Calculated properties

amorphous HfO2 with 6.7 OH/nm², tetrakis(dimethylamido)hafnium adsorbed on a full inhibitor layer of isopropanol (bound by iPrOH + OH* → C3H7O* + H2O; 5.0 per nm²), 1.19 nm² cell, gas at 10 Pa; transition-state theory on HSE06-D3(BJ)//r2SCAN+rVV10 (remark: not checked against measurements; one patch of a glass that a learned potential made; with estimated vibrations); log10 of the equilibrium fractional coverage by the intact molecule at 250 °C, ignoring reactions -8.7
bare (0001) face of ruthenium, hydridodimethylaluminium adsorbed, 1.01 nm² cell, gas at 10 Pa; transition-state theory on r2SCAN+rVV10; log10 of the equilibrium fractional coverage by the intact molecule at 250 °C, ignoring reactions 0.0
bare (111) face of copper, RuO4 adsorbed on a full inhibitor layer of isopropanol (bound by iPrOH → C3H7O* + ½ H2; 3.4 per nm²), less one molecule per cell,, 1.48 nm² cell, gas at 10 Pa; transition-state theory on r2SCAN+rVV10 (remark: not checked against measurements; the inhibitors move aside, over an unknown barrier; with estimated vibrations); log10 of the equilibrium fractional coverage by the intact molecule at 250 °C, ignoring reactions 0.0
amorphous MoO3, OH coverage 4.1 nm⁻² (native MoOx model), tricarbonyl(trimethylenemethane)ruthenium adsorbed on a full inhibitor layer of pyridine (bound by pyridine → C5H4N* + H*; 2.0 per nm²), less one molecule per cell,, 1.46 nm² cell, gas at 10 Pa; transition-state theory on rev-vdW-DF2//r2SCAN+rVV10 (remark: not checked against measurements; one patch of a glass that a learned potential made; with estimated vibrations); log10 of the equilibrium fractional coverage by the intact molecule at 250 °C, ignoring reactions -8.1
TiN(100) (clean surface), tris(cyclopentadienyl)lanthanum adsorbed on a full inhibitor layer of aniline (bound by aniline → C6H6N* + ½ H2; 4.5 per nm²), 1.78 nm² cell, gas at 10 Pa; transition-state theory on optB88-vdW//r2SCAN+rVV10 (remark: not checked against measurements; its electronic state is in doubt; with estimated vibrations); log10 of the equilibrium fractional coverage by the intact molecule at 250 °C, ignoring reactions -5.0
bare W(110), H2 adsorbed on a full inhibitor layer of aniline (bound by aniline → C6H6N* + ½ H2; 2.7 per nm²), 1.48 nm² cell, gas at 10 Pa; transition-state theory on optB88-vdW//r2SCAN+rVV10 (remark: r2SCAN+rVV10 missed its lab check on layers' densities and losses); log10 of the equilibrium fractional coverage by the intact molecule at 250 °C, ignoring reactions -7.4
amorphous SiO2 with 4.1 OH/nm², bis(ethylcyclopentadienyl)ruthenium adsorbed on a full inhibitor layer of (dimethylamino)dimethyl(octyl)silane (bound by SiMe2(nOct)(NMe2) + H* → SiC10H23* + C2H7N; 2.8 per nm²), less one molecule per cell,, 1.45 nm² cell, gas at 10 Pa; transition-state theory on HSE06-D3(BJ)//r2SCAN+rVV10 (remark: not checked against measurements; a better pose may have been missed; one patch of a glass that a learned potential made; the reference layer relaxed to a lower form; the slab has a lower form; with estimated vibrations); log10 of the equilibrium fractional coverage by the intact molecule at 250 °C, ignoring reactions -6.6
bare (111) face of platinum, tetrakis(dimethylamido)hafnium adsorbed on a full inhibitor layer of butylphosphonic acid (bound by BuPO3H2 → PC4H10O3* + ½ H2; 4.8 per nm²), 1.67 nm² cell, gas at 10 Pa; transition-state theory on rev-vdW-DF2//r2SCAN+rVV10 (remark: not checked against measurements; with estimated vibrations); log10 of the equilibrium fractional coverage by the intact molecule at 250 °C, ignoring reactions -8.9
amorphous WO3 with 4.1 OH/nm² (model of the native oxide on W), H2O adsorbed on a full inhibitor layer of trimethoxy(propyl)silane (bound by Si(nPr)(OMe)3 + H* → SiC5H13O2* + CH4O; 2.0 per nm²), 1.46 nm² cell, gas at 10 Pa; transition-state theory on rev-vdW-DF2//r2SCAN+rVV10 (remark: r2SCAN+rVV10 missed its lab check on layers' densities and losses; one patch of a glass that a learned potential made); log10 of the equilibrium fractional coverage by the intact molecule at 250 °C, ignoring reactions -8.4
bare (110) face of molybdenum, AlCl3 adsorbed on a full inhibitor layer of (dimethylamino)trimethylsilane (bound by SiMe3(NMe2) → SiC5H14N* + ½ H2; 2.0 per nm²), 1.54 nm² cell, gas at 10 Pa; transition-state theory on rev-vdW-DF2//r2SCAN+rVV10 (remark: not checked against measurements; the inhibitors move aside, over an unknown barrier; with estimated vibrations); log10 of the equilibrium fractional coverage by the intact molecule at 250 °C, ignoring reactions 0.0
clean (001) surface of C54-type TiSi2, tetrakis(dimethylamido)hafnium adsorbed on a full inhibitor layer of ethanol (bound by EtOH → C2H5O* + H*; 5.1 per nm²), less one molecule per cell,, 1.57 nm² cell, gas at 10 Pa; transition-state theory on rev-vdW-DF2//r2SCAN+rVV10 (remark: not checked against measurements; the slab has a lower form; with estimated vibrations); log10 of the equilibrium fractional coverage by the intact molecule at 250 °C, ignoring reactions -9.2
hydroxylated rutile SnO2(110), with 4.7 terminal OH and 4.7 bridging OH per nm², bis(cyclopentadienyl)ruthenium adsorbed, 1.29 nm² cell, gas at 10 Pa; transition-state theory on HSE06-D3(BJ)//r2SCAN+rVV10 (remark: not checked against measurements; an electron probably moves on adsorption; sensitive to the slab's thickness); log10 of the equilibrium fractional coverage by the intact molecule at 250 °C, ignoring reactions -6.4
amorphous Si3N4 with 4.3 NH2 and 4.3 NH per nm², bis(cyclopentadienyl)nickel adsorbed, 1.16 nm² cell, gas at 10 Pa; transition-state theory on ωB97M-V//r2SCAN+rVV10 (remark: not checked against measurements; one patch of a glass that a learned potential made; the slab has a lower form); log10 of the equilibrium fractional coverage by the intact molecule at 250 °C, ignoring reactions -5.6